Calculated properties

## ferroelectric orthorhombic hafnium oxide, oxygen–silicon defect pair (O_{i}–Si_{Hf}), charge -1, spin 1/2, about C1 symmetry, nucleus: O with 1 Si at 1.77 Å and 2 Hf at 2.15 to 2.34 Å, 2.48 Å from the atom with the most spin
DFT-HSE06 results
remark: this charge is never the stable one; the electron may be partly the host's own
integrated p spin density inside the atomic PAW sphere: 0.028 electrons